1. Ag at the Σ7 (321)[-111] symmetric tilt grain boundary in bcc Mo, substituting for Mo 2.0 Å from the boundary plane, one solute atom per 0.93 nm²: DFT (r2SCAN) (remark: this method missed its lab check) segregation energy relative to a substitutional site in bulk Mo (negative = favorable segregation) -0.56 eV